Computed values

We ran PBEsol on intermetallic Mg4RhCu [I422] and found that its average DOS within approximately ±0.2 eV of the Fermi level is 0.241 states/eV per atom, its G_H is 35.47 GPa, its Hill-averaged Young's modulus is 90.47 GPa, its second-order elastic constant C11 is 98.69 GPa, its second-order elastic constant C12 is 62.09 GPa and its second-order elastic constant C13 is 39.72 GPa.
When a (110)-oriented intermetallic Hf2ZrNi surface [P4/mmm] (11.2 Å film) is calculated with HSE06, the average DOS within approximately ±0.2 eV of the Fermi level is 0.714 states/eV per atom.
We ran r2SCAN on a (101)-oriented intermetallic Ta4FeRh surface [P4/mcc] (5.9 Å film) and found that its average DOS within approximately ±0.2 eV of the Fermi level is 0.991 states/eV per atom.
When the (11-20) face of Ba3As (barium arsenide) [R-3m] (6.9 Å film) is calculated with HSE06, the average DOS within approximately ±0.2 eV of the Fermi level is 0.473 states/eV per atom.
We ran PBEsol on a (010)-oriented slab of intermetallic TaW2Mo (about 11 Å thick (on the ordered crystal's own axes), with Ti for the outermost Mo) and found that its average DOS within approximately ±0.2 eV of the Fermi level is 0.779 states/eV per atom.
We ran r2SCAN+D3(BJ) on a sheet of ThBrCl [P21/m] (1 layer) and found that its average DOS within approximately ±0.2 eV of the Fermi level is 0.438 states/eV per atom.
We ran PBEsol on Ti2Ta5 [I4/mmm] and found that its average DOS within approximately ±0.2 eV of the Fermi level is 1.632 states/eV per atom, its G_H is 52.58 GPa, its Hill-averaged Young's modulus is 143.1 GPa, its second-order elastic constant C11 is 239.8 GPa, its second-order elastic constant C12 is 138.0 GPa and its second-order elastic constant C13 is 144.2 GPa.
We ran mBEEF on intermetallic V2FePt6 [P-62m] (remark: not the ground state; doubtful) and found that its average DOS within approximately ±0.2 eV of the Fermi level is 0.657 states/eV per atom, its spin polarization near the Fermi level is -7.93 % and its maximum spin magnetic moment on a single atom is 3.247 Bohr magnetons.